F-43m BeS(110) on Fm-3m K2Te(110) by r²SCAN+rVV10 with HSE06 band edges => valence band offset of the film with respect to the substrate -0.983 eV, conduction band offset of the film with respect to the substrate 0.314 eV
orthorhombic Al5Cu2Ac in Immm, no. 71 by r2SCAN => atomic volume 18.2 Å³ per atom